Calculated properties

1. Zn2STe (R3m), +3% biaxial strain in the (10-10) plane: PET-OMAD-S+D3(BJ) (machine-learned potential) volume 23.5 Å³ per atom
2. tetragonal silver manganese gallium telluride (AgMn2GaTe4) (#121): r2SCAN meta-GGA (remark: not the ground state) volume 31.3 Å³ per atom
3. cubic yttrium rhodium telluride (YRhTe) (#216): GGA-PBEsol volume 22.4 Å³ per atom
4. rhombohedral Be3ZnS3Se (#160): BEEF-vdW volume 16.7 Å³ per atom
5. monoclinic actinium lanthanum thallium selenide (AcLaTl2Se4) (#10): GGA-PBEsol volume 31.9 Å³ per atom
6. cubic intermetallic Ag3Ga (#221): DFT-LDA volume 15.8 Å³ per atom
7. orthorhombic intermetallic Ta2PtPd (#65), +0.5% biaxial strain in the (001) plane: optB88-vdW volume 16.5 Å³ per atom
8. rhombohedral zirconium sulfide (ZrS2) (#166), -1.5% biaxial strain in the (0001) plane: vdW-DF2 volume 24.7 Å³ per atom
9. tetragonal intermetallic Sc3ZnAl2 (#123), -1.5% biaxial strain in the (110) plane: HSE06 hybrid DFT volume 18.6 Å³ per atom
10. tetragonal intermetallic Ta2V2WMn (#99): r2SCAN meta-GGA volume 14.8 Å³ per atom
11. tetragonal beryllium zinc mercury selenide (Be2ZnHgSe4) (#82): r2SCAN meta-GGA volume 21.1 Å³ per atom
12. cubic intermetallic TiNbVW (#216), at 3 GPa: OFR2 volume 15.4 Å³ per atom
13. tetragonal intermetallic LiZrBi (#129): r2SCAN meta-GGA volume 25.0 Å³ per atom
14. rhombohedral Ga3AlPAs3 (#160), at 4 GPa: MACE-MPA-0 (machine-learned potential) volume 21.8 Å³ per atom
15. TaMo3S4Se2Te2 (P3m1): r2SCAN+D3(BJ) volume 20.5 Å³ per atom
16. monoclinic Ba2Rh2Si3Ge3 (#5): r2SCAN meta-GGA volume 20.3 Å³ per atom